Computed values

Q: What does r2SCAN meta-GGA give for Hf4AsN4Te in #47?
A: The bulk elastic modulus is 122 GPa.

Task: estimate the r2SCAN meta-GGA result for V2Mn7Rh2Ir8 in Immm.
Answer: magnetic moment per atom 0.00 μB per atom

Q: What does r²SCAN+rVV10 give for inverse spinel Zn2SnO4 in #91?
A: The E_f is -1.79 eV/atom.

Q: What does r2SCAN meta-GGA give for the (11-21) surface of TaWSi in P-62m (remark: on the WSi side of (11−21), with the saddle 0.13 eV below the gas)?
A: The CH4 dissociation barrier starting from the gas-phase molecule at the r2SCAN level is 0.00 eV.

Q: What does HSE06 hybrid DFT give for Cs2LuYSi2S8 in #4?
A: The computed minimum direct band gap is 4.03 eV.

Task: estimate the r²SCAN+rVV10 result for LiAl5Sb4Te2 in #5.
Answer: E_f -0.37 eV/atom

Q: What does r²SCAN+U give for ZnV7O17 in C2 (remark: the magnetic order is undecided)?
A: The site magnetic moment (max.) is 0.68 Bohr magnetons, the spontaneous magnetization is 0.10 T and the energy gain of the FM state over the most stable alternative spin configuration is 0.0 meV per magnetic atom.

Q: What does r2SCAN meta-GGA give for Ca2CO4 in #62?
A: The crystallographic density Dx is 3.55 g cm⁻³, the energy above the lowest-energy combination of other phases is 85 meV per atom and the E_coh is 5.88 eV/atom.

Task: estimate the r2SCAN meta-GGA result for Ca2TeO5 in #62.
Answer: crystallographic density Dx 4.64 g cm⁻³, energy above the lowest-energy combination of other phases 82 meV per atom and E_coh 4.88 eV/atom

Q: What does r2SCAN meta-GGA give for Zn2Ti3Ta2O13 in #2?
A: The bulk elastic modulus is 175 GPa.

Task: estimate the r2SCAN meta-GGA result for Hf9AlSi4 in #69.
Answer: magnetic moment per atom 0.00 μB per atom

Task: estimate the r2SCAN meta-GGA result for LiY3Zn4 in Im-3m.
Answer: V/N 21.5 Å³ per atom

Q: What does r2SCAN meta-GGA give for KTa2S4 in #59?
A: The crystallographic density Dx is 5.57 g cm⁻³, the energy above the lowest-energy combination of other phases is -22 meV per atom, the E_coh is 5.51 eV/atom and the D(EF) is 0.33 per eV per atom.

Q: What does HSE06 hybrid DFT give for Sr5As2O8 in Pmn21?
A: The V/N is 18.1 Å³ per atom.

Q: What does r2SCAN meta-GGA give for CuGe in #198?
A: The crystallographic density Dx is 7.65 g cm⁻³, the energy above the lowest-energy combination of other phases is 307 meV per atom, the E_coh is 3.58 eV/atom and the D(EF) is 0.30 per eV per atom.

Task: estimate the the study of a defect (r²SCAN, against HSE06's band edges, with one trapped carrier's self-interaction removed) result for interstitial F in Si2O(BO3)2 in #150.
Answer: E_form (mid-gap Fermi level, growth conditions favoring the defect) 0.67 eV and interstitial incorporation energy of fluorine from its elemental phase, with the Fermi level at the centre of the band gap -1.88 eV

Q: What does r2SCAN meta-GGA give for a (001) slab of TiMoSb in #139 (remark: on (001), O next to Ti, H to Sb)?
A: The H2O dissociation barrier starting from the gas-phase molecule at the r2SCAN level is 0.37 eV, the r2SCAN H2O* dissociation barrier is 1.19 eV, the r²SCAN transition state energy for dissociative chemisorption of H2O is 0.37 eV and the EFS(H2O dissociation, adjacent fragments, r²SCAN) is -0.08 eV.

Task: estimate the HSE06 with spin-orbit coupling where it matters, at 300 K result for Ag2ZnBe3Al2Te8 in #1.
Answer: valence-band DOS effective mass md* from HSE06 0.47 m_0

Task: estimate the r2SCAN meta-GGA result for MgBeB8 in Pmn21.
Answer: crystallographic density Dx 2.25 g cm⁻³, energy above the lowest-energy combination of other phases 167 meV per atom, E_coh 5.49 eV/atom and D(EF) 0.02 per eV per atom

Task: estimate the r2SCAN meta-GGA result for Ti6TaZn3Ga18 in R-3.
Answer: bulk elastic modulus 114 GPa

Task: estimate the r2SCAN meta-GGA result for Sr2C3 in #12.
Answer: E_f -0.17 eV/atom

Q: What does r2SCAN meta-GGA give for Gd2RuO6 in #19?
A: The site magnetic moment (max.) is 6.86 Bohr magnetons, the spontaneous magnetization is 1.56 T and the energy gain of the FM state over the most stable alternative spin configuration is 1 meV per magnetic atom.

Q: What does r²SCAN+U give for a (001) slab of WO3 in #14 (on: cation)?
A: The cation-site H2O adsorption energy is -0.89 eV, the cation-site NH3 adsorption energy is -1.41 eV and the E_ads(H2O) − E_ads(NH3) on a metal or metalloid ion is 0.52 eV.

Task: estimate the r²SCAN+rVV10 result for the (10-12) surface of Pd2Bi in P63/mmc.
Answer: E_vac − EF 4.35 eV

Q: What does r2SCAN meta-GGA give for Sn3Ta7O20 in Cc?
A: The V/N is 12.9 Å³ per atom.

Task: estimate the r²SCAN+rVV10 result for a (0001) slab of K3Li5Bi2 in #164.
Answer: E_surf 0.16 J/m2

Q: What does r2SCAN meta-GGA give for a (01-18) slab of CaZr3C2N2 in #166?
A: The E_surf is 1.36 J/m2.

Q: What does RPBE give for a (010) slab of Er3Ru2GaGe2 in #63?
A: The adsorption energy of atomic nitrogen at the GGA-RPBE level is -1.08 eV.

Task: estimate the r²SCAN+rVV10 result for Li2MgSnSe4 in #10.
Answer: bulk elastic modulus 46 GPa

Task: estimate the r2SCAN meta-GGA result for Ca4TiN4 in #2.
Answer: E_f -1.36 eV/atom

Task: estimate the r2SCAN meta-GGA result for HfTiO4 in #13.
Answer: shear modulus 68 GPa and elastic modulus (E) 179 GPa

Q: What does r2SCAN meta-GGA give for Cs7LiPt4Br8Cl16 in #35?
A: The bulk elastic modulus is 10 GPa.